r²SCAN predicts that Y2NiIrIn4 (Amm2) has a bulk resistivity times mean free path along the axis where the product is largest of 22.3 ×10⁻¹⁶ Ω m².
r²SCAN predicts that Ga2Pd8Se (C2/m, monoclinic) has a bulk resistivity times mean free path along the axis where the product is largest of 25.1 ×10⁻¹⁶ Ω m².